Q: What does DFT (r2SCAN) give for Ta₂NbRh in Ama2?
A: The elastic constant C44 is 165 GPa, the elastic constant C55 is 82.1 GPa and the elastic constant C66 is 82.2 GPa.

Q: What does DFT (r2SCAN) give for Zr₂S₃ in R-3?
A: The elastic constant C11 is 140 GPa, the elastic constant C12 is 39.6 GPa, the elastic constant C13 is 56.9 GPa, the elastic constant C33 is 134 GPa, the elastic constant C44 is 57.4 GPa and the elastic constant C14 is -1.1 GPa.

Task: estimate the r2SCAN+U result for SrVO3 in I4/mcm.
Answer: elastic constant C11 332 GPa, elastic constant C12 118 GPa, elastic constant C13 115 GPa, elastic constant C33 239 GPa, elastic constant C44 95.6 GPa and elastic constant C66 107 GPa

Q: What does DFT (r2SCAN) give for Ca₂Ni₃PdGe₄ in P-4m2?
A: The elastic constant C11 is 160 GPa, the elastic constant C12 is 47.8 GPa, the elastic constant C13 is 96.7 GPa, the elastic constant C33 is 155 GPa, the elastic constant C44 is 53.4 GPa and the elastic constant C66 is 27.4 GPa.